- Bi2TiZr6 in P31m, neutral Bi vacancy (V_Bi), simulation box of 27 atoms: SCAN+rVV10 density of states within about 0.4 eV of the Fermi level 0.839 states/eV per atom
- Ca2Ge3O8 in C2/m: SevenNet-l3i5 (machine-learned potential) shear modulus (Hill average) 55.81 GPa, Young's modulus (Hill average) 146.5 GPa, Poisson's ratio (Hill average) 0.312, longitudinal speed of sound in a polycrystal 6.746 km/s, transverse speed of sound in a polycrystal 3.525 km/s, elastic Debye temperature 511.2 K
- D03 trimanganese silicide, substitutional Pd impurity at the Si site (Pd_Si), sublattice concentration 1/8: r2SCAN density of states within about 0.4 eV of the Fermi level 0.820 states/eV per atom, spin polarisation near the Fermi level -41.56 %, net spin moment of the cell 81.01 μB, largest spin moment on one atom 3.602 μB
- AuGaGeSe4 in C2: TM electron effective mass 0.13 electron masses
- AgMnSnTe3 (100) surface in P21/m, t_film = 15.1 Å: PBEsol mean distance to the nearest neighbour 2.756 Å, distance between the film's outermost nuclei 14.74 Å, shortest distance between two atoms 2.676 Å
- Tl2Pt2O7 in Fd-3m, In substituting for Tl, 1 in 8: r2SCAN lattice constant a 10.16 Å, mean distance from the doped site to its 8 nearest neighbours 2.334 Å, change in volume per atom -0.704 %
- PbFCl-type BaFI (100) surface, t_film = 4.6 Å: PBEsol electron affinity 2.27 eV
- β-cristobalite SiO2 in I-42d: HSE06 bulk modulus 26 GPa; vs experiment: SiO2 (amorphous, fused silica): bulk modulus 36.6 GPa